GFN1-xTB (tight binding) gives RuO2 in Pa-3 (at 3 GPa) an enthalpy relative to the rutile structure of 73.30 meV/atom.